Calculated properties

Within r2SCAN+rVV10 with HSE06 band edges, Te(Bi) in Bi6TeO12 in R-3 (at the chemical potential limit most favorable to the defect) is found to have an E_f(q = +1, EF = E_VBM) of -1.24 eV, an E_f(q = 0, EF = E_VBM) of 1.43 eV and an E_f(q = -1, EF = E_VBM) of 3.08 eV.

V(Ca) in Ca3B2N4 in Pnnm (lattice site 2a (0 0 0), growth environment most favourable for its incorporation) was studied in r2SCAN with HSE06 band edges (remark: further charges may be stable), where its E_f(q = -1, EF = E_VBM) equals 5.42 eV and its E_f(q = -2, EF = E_VBM) equals 6.15 eV.

Eu(Mg) in MgSeO3 in Pnma (at the chemical potential limit most favorable to the defect) was studied in r2SCAN with HSE06 band edges (remark: further charges may be stable), where its E_f(q = +1, EF = E_VBM) equals -0.89 eV, its E_f(q = 0, EF = E_VBM) equals 1.50 eV, its E_f(q = -1, EF = E_VBM) equals 6.02 eV and its E_f(q = -2, EF = E_VBM) equals 9.72 eV.

Within r2SCAN+rVV10 with HSE06 band edges, Cl(S) in SiS2 in P21/c (Wyckoff site 4e at 0.25, 0.14, 0.49, growth conditions giving the lowest defect formation energy) (remark: further charges may be stable) is found to have an E_f(q = +1, EF = E_VBM) of -0.72 eV, an E_f(q = 0, EF = E_VBM) of 1.88 eV and an E_f(q = -1, EF = E_VBM) of 4.38 eV.

F(O) in monoclinic Sr2CaWO6 (Wyckoff site 4e at 0.27, 0.73, 0.45, growth conditions giving the lowest defect formation energy) was studied in r2SCAN with HSE06 band edges (remark: further charges may be stable), where its E_f(q = +1, EF = E_VBM) equals -3.02 eV and its E_f(q = 0, EF = E_VBM) equals 0.72 eV.

Within r2SCAN+rVV10 with HSE06 band edges, Ti(Al) in CuAlBr4 in P-42c (in equilibrium with the host's decomposition products) is found to have an E_f(q = +1, EF = E_VBM) of -0.40 eV, an E_f(q = 0, EF = E_VBM) of 0.91 eV and an E_f(q = -1, EF = E_VBM) of 3.87 eV.

Within r2SCAN with HSE06 band edges, Al on Si's site in BaSi4O9 in P321 (site 1a at 0 0 0, in the growth that favours it most) is found to have an E_f(q = +2, EF = E_VBM) of 1.98 eV, an E_f(q = +1, EF = E_VBM) of 1.06 eV, an E_f(q = 0, EF = E_VBM) of 1.12 eV and an E_f(q = -1, EF = E_VBM) of 2.72 eV.

Within r2SCAN with HSE06 band edges, O(i) in Y2Mo3O12 in P-421m (at the chemical potential limit most favorable to the defect) is found to have an E_f(q = +2, EF = E_VBM) of 0.35 eV, an E_f(q = +1, EF = E_VBM) of 1.29 eV, an E_f(q = 0, EF = E_VBM) of 2.38 eV, an E_f(q = -1, EF = E_VBM) of 5.38 eV and an E_f(q = -2, EF = E_VBM) of 8.59 eV.